First-principles data

Formula	Space group	Case	Theory	Remark	l = 1 component of the spin population in the atom's PAW sphere [electrons]
ferroelectric orthorhombic hafnium dioxide	-	oxygen divacancy, charge +1, spin 1/2, on the O site with 3 Hf at a mean 2.10 Å and the O site with 4 Hf at a mean 2.18 Å, about C1 symmetry, nucleus: O with 3 Hf at 2.05 to 2.13 Å, 3.22 Å from the atom with the most spin	HSE06	the electron may be partly the host's own	0.016
α-quartz silicon(IV) oxide	-	pair made of a phosphorus atom occupying a silicon lattice site and an oxygen vacancy defect, charge 0, spin 1/2, about C1 symmetry, nucleus: O with 1 P at 1.60 Å and 1 Si at 1.63 Å, 3.13 Å from the atom with the most spin	HSE06	-	0.005
wurtzite ZnO	P63mc	N on O's site, charge +1, spin 1, about C1 symmetry, nucleus: O with 4 Zn at 1.96 to 1.99 Å, 3.12 Å from the atom with the most spin	HSE06	this charge is never the stable one	0.035
HfZrO4	Pc	Ti on Hf's site, polar orthorhombic phase, Hf and Zr in alternate (001) planes, charge -2, spin 1, about C1 symmetry, nucleus: O with 1 Zr at 2.03 Å, 1 Hf at 2.06 Å and 1 Ti at 2.15 Å, 2.15 Å from the atom with the most spin	HSE06	-	-0.004
AlN (aluminium nitride)	-	magnesium atom occupying an aluminum lattice site, charge 0, spin 1/2, about C3v symmetry, nucleus: N with 4 Al at 1.89 to 1.90 Å, 2.9 Å from the atom with the most spin, mean of 3 alike	HSE06	-	0.040
β-trisilicon tetranitride	P6$_{3}$/m	pair made of a carbon atom occupying a silicon lattice site and a phosphorus atom occupying a silicon lattice site, charge 0, spin 1/2, about C1 symmetry, nucleus: N with 1 P at 1.54 Å and 1 Si at 1.66 Å, 2.51 Å from the atom with the most spin	HSE06	-	0.012
α-Al2O3	R-3c	interstitial C, charge +3, spin 1/2, about C1 symmetry, nucleus: O with 4 Al at 1.86 to 1.98 Å, 2.44 Å from the atom with the most spin	HSE06	a lower, rearranged state exists	0.029
monoclinic zirconium oxide	-	titanium atom occupying a zirconium lattice site, charge +1, spin 1/2, about C1 symmetry, nucleus: O with 1 Ti at 2.07 Å and 2 Zr at 2.26 to 2.30 Å, with the most spin	HSE06	a lower, rearranged state exists	0.676